## Li3MgNi4O8 (R-3m, No. 166)
DFT (r2SCAN) results
volume: 8.6 Å³ per atom